DFT results

crystal; space group; case; theory; result
HgBiSb; P3m1, No. 156; -; r2SCAN+rVV10; "D(E) averaged from about 0.4 eV below to about 0.4 eV above E_F 0.317 states/eV per atom; alloy formation enthalpy from the P-3m1 parent compounds HgSb2 and HgBi2 -1.566 meV per atom"
Cu4AlGaS6; Cm, No. 8; (001) in-plane biaxial strain of -1.2%; r2SCAN+D4; "D(E) averaged from about 0.4 eV below to about 0.4 eV above E_F 0.494 states/eV per atom; ΔE vs. the undeformed cell 2.638 meV per atom; average in-plane stress (tensile positive) -1.939 GPa"
NbSn2PtS8; P2/m; -; r2SCAN+D3(BJ); D(E) averaged from about 0.4 eV below to about 0.4 eV above E_F 0.274 states/eV per atom
Sc2Nb2SnGe; Imma, No. 74; -; AM05; D(E) averaged from about 0.4 eV below to about 0.4 eV above E_F 0.788 states/eV per atom